Simulation summary

compound & space group & system & theory & remark & isotropic ²⁷Al HFCC [MHz] & ²⁷Al dipolar hyperfine coupling b (A∥ = a_iso + 2b) [MHz] \\
\hline
wurtzite AlN & P63mc & C on N's site next to Ti on Al's site, charge -1, spin 1/2, about Cs symmetry, nucleus: Al with 4 N at 1.85 to 1.90 Å, 3.14 Å from the atom with the most spin, mean of 2 alike & r2SCAN on HSE06 geometries & the isotropic part lacks core polarization & 9.75 & 0.78 \\
α-Al2O3 & R-3c & Cr on Al's site, charge -2, spin 5/2, about C3 symmetry, nucleus: Al with 6 O at 1.78 to 2.02 Å, 3.01 Å from the atom with the most spin, mean of 3 alike & HSE06 hybrid DFT & the isotropic part lacks core polarization & 0.86 & 0.68 \\
HfZrO4 (hafnium zirconate) & Pc & Ta_Hf-Al_Hf pair, polar orthorhombic phase, Hf and Zr in alternate (001) planes, charge -1, spin 1/2, about C1 symmetry, nucleus: Al with 6 O at 1.89 to 2.12 Å, part of the defect, 3.75 Å from the atom with the most spin & PBEsol on HSE06 geometries & the isotropic part lacks core polarization & 1.34 & 0.32 \\